DFT results

| Formula | Symmetry | Case | Method | Theoretical smallest direct gap [eV] |
|---|---|---|---|---|
| trigonal MgGe2Br6 | P-3m1 | keeping the CdGe2Br6 lattice | rVV10 | 2.209 |
| rhombohedral magnesium zinc sulfide (Mg6ZnS7) | R-3m | uniaxial strain ε = +2% along [0001] | LDA (VWN) | 2.038 |